BiIn3Te6 [P21/m], sheet, 1 layer by rVV10 => formation enthalpy -0.1 eV/atom
CuAu-type BiLi, Sb dopant on a Bi site (Sb_Bi), substitution level 1/16 by PBEsol => electronic density of states near the Fermi level (within about 0.4 eV) 0.330 states/eV per atom
PdPt2Sr4 [R-3m, no. 166] by PBEsol => formation enthalpy -0.6 eV/atom
RhPt2Al4 [R-3m] by PET-OMat-S (machine-learned potential) => volume per atom 15 A^3/atom
Al3CoSc2 [P63/mmc, no. 194] by r²SCAN+rVV10 => electronic density of states near the Fermi level (within about 0.4 eV) 0.632 states/eV per atom
beta-molybdenum monoboride [Cmcm, no. 63], (100) face, d_slab = 9.4 Å by vdW-DF3-opt2 => electronic density of states near the Fermi level (within about 0.2 eV) 0.584 states/eV per atom
WMo2Ru3 [P-6m2], (11-20) surface, 6.9 Å film by PBEsol => E_vac − EF 4.3 eV
Cd4AsSe2I [I-42m, no. 121], (100) face, d_slab = 6.2 Å by LDA => IP 5.7 eV
tin(II) sulfide [P4/nmm, no. 129], (001) face, d_slab = 17.2 Å by PBEsol => theoretical band-gap energy 0.7 eV [observed: bulk SnS (orthorhombic distorted rocksalt): band gap = 1.1 eV]
Pb2SeTe [I41/amd], (110) surface, 8.9 Å film by r2SCAN => surface energy per unit area 0.3 J/m2
VSnSSe3 [Pm], sheet, 1 layer by BEEF-vdW => magnetization M 0.2 μB per atom
V2CGe [P63/mmc, no. 194], (11-20) face, d_slab = 5.9 Å by PBEsol => surface energy per unit area 2.8 J/m2
Hf4Sb2AsP [P-3m1, no. 164], (11-20) face, d_slab = 9.5 Å by HISS => E_vac − EF 4.1 eV
α-cristobalite germanium oxide, Ag dopant on a Ge site (Ag_Ge), substitution level 1/8 by r²SCAN+rVV10 => substitution energy E_sub 8.3 eV
zircon-type gadolinium vanadate, Zr dopant on a Gd site (Zr_Gd), substitution level 1/6 by PBEsol (remark: doubtful) => net spin magnetisation per cell 34.81 μB, highest spin magnetic moment among all atomic sites 6.863 μB
CuPtCoTi [Pmmm, no. 47] by HSE06 => electronic density of states near the Fermi level (within about 0.4 eV) 0.227 states/eV per atom